formula; system; functional; remark; log10 of the net rate per site in s⁻¹ at 150 °C, ignoring competing reactions; log10 of the net rate per site in s⁻¹ at 250 °C, ignoring competing reactions; log10 of the net rate per site in s⁻¹ at 350 °C, ignoring competing reactions
amorphous SiO2 with 4.1 OH per nm²; "reaction O-H* + AlMe2(OiPr) → O-AlMe2* + iPrOH (AlMe2(OiPr) = isopropoxodimethylaluminium) at a full inhibitor layer of (dimethylamino)trimethylsilane (bound by SiMe3(NMe2) + H* → SiC3H9* + C2H7N; 2.8 per nm²), less one molecule per cell,, 1.45 nm² cell, gas at 10 Pa"; transition-state theory on HSE06-D3(BJ)//r2SCAN+rVV10; "not checked against measurements; from a constrained structure, not a true saddle; one patch of a glass that a learned potential made; the slab has a lower form; the true top may be higher; with estimated vibrations"; 4.3; 3.7; 2.7